{"formula": "one S atom on free-standing graphene with a single C vacancy whose 3 rim atoms are replaced by N", "xc": "r²SCAN+rVV10", "remark": "bonds of the sheet break open; the atom probably desorbs more easily than it passes", "zero-point energy correction to the permeation barrier from the adsorption site [eV]": -0.01}